Al₄CuNiRu₄ (space group P4/m, No. 83) by GGA-PBEsol => volume 12.8 Å³/atom
Fe₃Ni₄Pt (space group Cmmm, No. 65) by HSE => volume 12.1 Å³/atom
BaF₆MgPb (space group Cmcm, No. 63) by GGA-PBEsol => volume 14.1 Å³/atom
V4Co4Ni (space group I4/mmm) by PET-OMat-S (machine-learned potential) => volume 11.6 Å³/atom
ordered In₀.₂Al₀.₈Sb (space group I4̄, No. 82) by PET-OMat-S (machine-learned potential) => volume 31.4 Å³/atom
TaW₆ (space group R3̄, No. 148) by GGA-PBEsol => volume 15.9 Å³/atom
Al₈Co₃Cu₂Ni₂Pt (space group I4mm, No. 107) by r²SCAN => volume 12.3 Å³/atom
Ba₅Ca (space group P6̄2m, No. 189) by BEEF-vdW => volume 58.7 Å³/atom